| Formula | Symmetry | Case | Theory | Unit cell dimension a [angstrom] | b [angstrom] | Cell length c [angstrom] | Crystal density [g/cc] | Average nearest-neighbor distance ⟨d<sub>NN</sub>⟩ [angstrom] | Shortest O–neighbor distance in the first coordination shell [angstrom] |
|---|---|---|---|---|---|---|---|---|---|
| BaCaTi<sub>2</sub>O<sub>6</sub> (barium calcium titanium oxide) | #44 | (100) biaxial strain, ε = -1% | DFT-PBEsol | 5.550 | 7.724 | 5.592 | 5.114 | 2.040 | 1.904 |